First-principles data

GW (G0W0@r2SCAN) run on BaCaCdSb2 in Cmc21 finished: calculated minimum direct energy gap = 1.201 eV